Crystal	Symmetry	Case	Functional	Remark	Result
cubic MgTaPt₂	Fm-3m, No. 225	-	vdW-DF3-opt2	-	min. optical phonon freq. at Γ (imag. as negative) 33.57 cm^-1
trigonal HfZrCu₂Ga₂	P-3m1, No. 164	-	r²SCAN	-	V/N 16.2 A^3/atom
trigonal IrAgCu₂Co₄	P3m1, No. 156	-	mBEEF	-	magnetic moment per atom 1.02 μB/atom
orthorhombic Ta₃V₃N₁₀	Amm2, No. 38	-	HSE	-	calculated E_g 1.35 eV
trigonal Na₂O	P-3m1, No. 164	-	PBEsol+D3(BJ)	doubtful: it includes the strain energy of another functional's geometry	E − E(R-3m) 83.58 meV per atom
FePdNi	Amm2	-	SevenNet-l3i5 (machine-learned potential)	-	V/N 12.6 A^3/atom
orthorhombic Ba₃C	Cmme, No. 67	-	r2SCAN+D3(BJ)	-	V/N 39.7 A^3/atom
rhombohedral ZnMn₂CrO₆	R3, No. 146	-0.75% (0001) biaxial strain	GGA-PBEsol	doubtful: the average over energy may be far from the value at the Fermi level itself, and can even change the other way	density of states N(E) averaged over approximately E_F ± 0.2 eV 0.275 states/eV per atom; spin polarization near E_F 89.53 %